Simulation summary

1. CrSbO4 [Cmmm]: Boltzmann equation in r2SCAN+U relative contribution of phonon coherences to the lattice thermal conductivity at 300 K (BTE, r2SCAN+U) 0.00 %, average phonon linewidth-to-frequency ratio at 300 K from the Boltzmann transport equation with r2SCAN+U 0.60 %
2. Sr$_2$MnMoO$_6$ [P2$_1$/c]: Boltzmann equation in r2SCAN+U relative contribution of phonon coherences to the lattice thermal conductivity at 300 K (BTE, r2SCAN+U) 21.09 %, average frequency-normalised phonon broadening at 300 K at the r2SCAN+U level 3.9 %
3. wolframite-type MnMoO$_4$: Boltzmann equation in r2SCAN+U relative contribution of phonon coherences to the lattice thermal conductivity at 300 K (BTE, r2SCAN+U) 8.00 %, average frequency-normalised phonon broadening at 300 K at the r2SCAN+U level 2.4 %
4. Ni$_2$GeO$_4$ [Fd$\bar{3}$m]: Boltzmann equation in r2SCAN+U relative contribution of phonon coherences to the lattice thermal conductivity at 300 K (BTE, r2SCAN+U) 1.00 %, average phonon linewidth-to-frequency ratio at 300 K from the Boltzmann transport equation with r2SCAN+U 0.90 %
5. Ni3V2O8 [Cmce]: Boltzmann equation in r2SCAN+U relative contribution of phonon coherences to the lattice thermal conductivity at 300 K (BTE, r2SCAN+U) 3.48 %, average phonon linewidth-to-frequency ratio at 300 K from the Boltzmann transport equation with r2SCAN+U 1.42 %
6. Cr$_2$SnSeO$_8$ [Cmmm]: Boltzmann equation in r2SCAN+U relative contribution of phonon coherences to the lattice thermal conductivity at 300 K (BTE, r2SCAN+U) 1.00 %, average phonon linewidth-to-frequency ratio at 300 K from the Boltzmann transport equation with r2SCAN+U 0.80 %
7. Y$_3$MoO$_6$ [R$\bar{3}$]: Boltzmann equation in r2SCAN+U relative contribution of phonon coherences to the lattice thermal conductivity at 300 K (BTE, r2SCAN+U) 2.98 %, average phonon linewidth-to-frequency ratio at 300 K from the Boltzmann transport equation with r2SCAN+U 1.09 %
8. TiSn2O4 [P42/mbc]: Boltzmann equation in r2SCAN+U relative contribution of phonon coherences to the lattice thermal conductivity at 300 K (BTE, r2SCAN+U) 11.67 %, average phonon linewidth-to-frequency ratio at 300 K from the Boltzmann transport equation with r2SCAN+U 3.93 %
9. V$_3$Si$_2$O$_8$ [Pc]: Boltzmann equation in r2SCAN+U relative contribution of phonon coherences to the lattice thermal conductivity at 300 K (BTE, r2SCAN+U) 3.23 %, average phonon linewidth-to-frequency ratio at 300 K from the Boltzmann transport equation with r2SCAN+U 0.95 %
10. LaCrTeO$_6$ [P$\bar{3}$1c]: Boltzmann equation in r2SCAN+U relative contribution of phonon coherences to the lattice thermal conductivity at 300 K (BTE, r2SCAN+U) 3.76 %, average phonon linewidth-to-frequency ratio at 300 K from the Boltzmann transport equation with r2SCAN+U 0.94 %
11. inverse trirutile Cr$_2$TeO$_6$: Boltzmann equation in r2SCAN+U relative contribution of phonon coherences to the lattice thermal conductivity at 300 K (BTE, r2SCAN+U) 1.00 %, average phonon linewidth-to-frequency ratio at 300 K from the Boltzmann transport equation with r2SCAN+U 0.50 %
12. CoAs$_2$O$_6$ [P$\bar{3}$1m]: Boltzmann equation in r2SCAN+U relative contribution of phonon coherences to the lattice thermal conductivity at 300 K (BTE, r2SCAN+U) 1.24 %, average phonon linewidth-to-frequency ratio at 300 K from the Boltzmann transport equation with r2SCAN+U 0.87 %
13. spinel CoFe2O4 [Fd-3m]: Boltzmann equation in r2SCAN+U relative contribution of phonon coherences to the lattice thermal conductivity at 300 K (BTE, r2SCAN+U) 2.52 %, average phonon linewidth-to-frequency ratio at 300 K from the Boltzmann transport equation with r2SCAN+U 1.68 %
14. MoO(PO$_4$) [P4/n]: Boltzmann equation in r2SCAN+U+rVV10 relative contribution of phonon coherences to the lattice thermal conductivity at 300 K (BTE, r2SCAN+U) 2.00 %, average phonon linewidth-to-frequency ratio at 300 K from the Boltzmann transport equation with r2SCAN+U 1.00 %
15. CaAg$_2$O$_4$ [I4$_1$/a]: Boltzmann equation in r2SCAN+U relative contribution of phonon coherences to the lattice thermal conductivity at 300 K (BTE, r2SCAN+U) 2.66 %, ratio of κ$_{ph}$ along the most conductive direction to that along the least conductive (300 K, Boltzmann equation, r²SCAN+U) 1.12, κ$_{lat}$ along the lowest-conductivity axis (T = 300 K, BTE, r²SCAN+U) 10.93 W/mK, average frequency-normalised phonon broadening at 300 K at the r2SCAN+U level 1.1 %, r2SCAN+U direction-averaged lattice thermal conductivity κ$_L$ at 300 K 11.37 W/mK
16. CuCrO$_2$ [R$\bar{3}$m]: Boltzmann equation in r2SCAN+U relative contribution of phonon coherences to the lattice thermal conductivity at 300 K (BTE, r2SCAN+U) 0.22 %, average frequency-normalised phonon broadening at 300 K at the r2SCAN+U level 0.9 %
17. Ba$_2$U$_2$O$_7$ [Imma]: Boltzmann equation in r2SCAN+U relative contribution of phonon coherences to the lattice thermal conductivity at 300 K (BTE, r2SCAN+U) 30.69 %, average frequency-normalised phonon broadening at 300 K at the r2SCAN+U level 5.0 %
18. LiVF$_3$ [R3c]: Boltzmann equation in r2SCAN+U relative contribution of phonon coherences to the lattice thermal conductivity at 300 K (BTE, r2SCAN+U) 18.00 %, average phonon linewidth-to-frequency ratio at 300 K from the Boltzmann transport equation with r2SCAN+U 4.00 %
19. SrBiFeTiO$_6$ [R3]: Boltzmann equation in r2SCAN+U relative contribution of phonon coherences to the lattice thermal conductivity at 300 K (BTE, r2SCAN+U) 18.87 %, average phonon linewidth-to-frequency ratio at 300 K from the Boltzmann transport equation with r2SCAN+U 3.97 %
20. TiSiO3 [C2/m]: Boltzmann equation in r2SCAN+U+rVV10 relative contribution of phonon coherences to the lattice thermal conductivity at 300 K (BTE, r2SCAN+U) 1.27 %, average phonon linewidth-to-frequency ratio at 300 K from the Boltzmann transport equation with r2SCAN+U 0.94 %
21. RaMn2O(PO4)2 [C2]: Boltzmann equation in r2SCAN+U relative contribution of phonon coherences to the lattice thermal conductivity at 300 K (BTE, r2SCAN+U) 9.06 %, average phonon linewidth-to-frequency ratio at 300 K from the Boltzmann transport equation with r2SCAN+U 2.07 %
22. β-CuNb$_2$O$_6$: Boltzmann equation in r2SCAN+U relative contribution of phonon coherences to the lattice thermal conductivity at 300 K (BTE, r2SCAN+U) 14.41 %, average phonon linewidth-to-frequency ratio at 300 K from the Boltzmann transport equation with r2SCAN+U 1.99 %
23. Zn$_2$W$_3$O$_8$ [P6$_3$mc]: Boltzmann equation in r2SCAN+U relative contribution of phonon coherences to the lattice thermal conductivity at 300 K (BTE, r2SCAN+U) 2.01 %, ratio of κ$_{ph}$ along the most conductive direction to that along the least conductive (300 K, Boltzmann equation, r²SCAN+U) 2.09, κ$_{lat}$ along the lowest-conductivity axis (T = 300 K, BTE, r²SCAN+U) 6.93 W/mK, average phonon linewidth-to-frequency ratio at 300 K from the Boltzmann transport equation with r2SCAN+U 1.09 %, r2SCAN+U direction-averaged lattice thermal conductivity κ$_L$ at 300 K 12.0 W/mK
24. CaV$_2$O(PO$_4$)$_2$ [Pnma]: Boltzmann equation in r2SCAN+U relative contribution of phonon coherences to the lattice thermal conductivity at 300 K (BTE, r2SCAN+U) 35.33 %, average frequency-normalised phonon broadening at 300 K at the r2SCAN+U level 3.6 %
25. KBaCd$_2$V$_3$O$_{11}$ [P2$_1$/c]: Boltzmann equation in r2SCAN+U relative contribution of phonon coherences to the lattice thermal conductivity at 300 K (BTE, r2SCAN+U) 53.40 %, average phonon linewidth-to-frequency ratio at 300 K from the Boltzmann transport equation with r2SCAN+U 4.89 %
26. O1-NiO$_2$: Boltzmann equation in r2SCAN+U+rVV10 relative contribution of phonon coherences to the lattice thermal conductivity at 300 K (BTE, r2SCAN+U) 0.06 %, κ$_{lat}$ along the lowest-conductivity axis (T = 300 K, BTE, r²SCAN+U) 5.38 W/mK, ratio of κ$_{ph}$ along the most conductive direction to that along the least conductive (300 K, Boltzmann equation, r²SCAN+U) 77.41, average phonon linewidth-to-frequency ratio at 300 K from the Boltzmann transport equation with r2SCAN+U 0.17 %, average lattice thermal conductivity at 300 K (dispersion-corrected r2SCAN+U) 279.40 W/mK
27. Cu3MgV4O14 [P1]: Boltzmann equation in r2SCAN+U relative contribution of phonon coherences to the lattice thermal conductivity at 300 K (BTE, r2SCAN+U) 41.66 %, average phonon linewidth-to-frequency ratio at 300 K from the Boltzmann transport equation with r2SCAN+U 4.97 %
28. pyroxene SrCoGe$_2$O$_6$: Boltzmann equation in r2SCAN+U relative contribution of phonon coherences to the lattice thermal conductivity at 300 K (BTE, r2SCAN+U) 8.44 %, average phonon linewidth-to-frequency ratio at 300 K from the Boltzmann transport equation with r2SCAN+U 1.94 %
29. Ca2AlCrO5 [Ima2]: Boltzmann equation in r2SCAN+U relative contribution of phonon coherences to the lattice thermal conductivity at 300 K (BTE, r2SCAN+U) 13.44 %, average phonon linewidth-to-frequency ratio at 300 K from the Boltzmann transport equation with r2SCAN+U 2.08 %
30. GdY$_3$V$_4$O$_{16}$ [C222]: Boltzmann equation in r2SCAN+U relative contribution of phonon coherences to the lattice thermal conductivity at 300 K (BTE, r2SCAN+U) 9.39 %, average phonon linewidth-to-frequency ratio at 300 K from the Boltzmann transport equation with r2SCAN+U 2.08 %
31. Mg$_2$FeO$_4$ [Cmmm]: Boltzmann equation in r2SCAN+U relative contribution of phonon coherences to the lattice thermal conductivity at 300 K (BTE, r2SCAN+U) 1.14 %, average phonon linewidth-to-frequency ratio at 300 K from the Boltzmann transport equation with r2SCAN+U 0.90 %
32. Mn2OF3 [Imma]: Boltzmann equation in r2SCAN+U relative contribution of phonon coherences to the lattice thermal conductivity at 300 K (BTE, r2SCAN+U) 11.40 %, average frequency-normalised phonon broadening at 300 K at the r2SCAN+U level 3.5 %